Computed values

fully H-passivated, Si-terminated 4H-SiC(0001), one H per top Si, recoil ejection of C from the surface, individual trajectory of carbon recoiling perpendicularly outward from 2.10 Å below the slab's highest atom, initial kinetic energy 19.71 eV, 4 C–Si bonds to the surface, 0 K, 0.98 nm² cell / r²SCAN molecular dynamics / force pulling the C back (at 33.01 fs) 1.76 eV/Å / force pulling the C back (at 43.8 fs) 0.49 eV/Å / force pulling the C back (at 55.57 fs) 1.08 eV/Å / force pulling the C back (at 69.99 fs) 0.20 eV/Å